DFT results

Compound; Case; Theory; Remark; Aluminum 2p3/2 core-electron binding energy shift (ΔCEBE) from the same level in the substrate [eV]
pristine α-Al2O3(0001); "surface Al atom (bonded to 3 O, and to F of the adsorbate; 0.5 Å above the adsorbate-free surface's top heavy atom) beside reacted HF (split into F (on Al) and H (on O)), surface concentration Γ = 0.73 nm⁻²"; HSE06 ΔSCF on r²SCAN+rVV10 geometries; "its lab check passed, but had no case like this; other products may be lower"; -0.04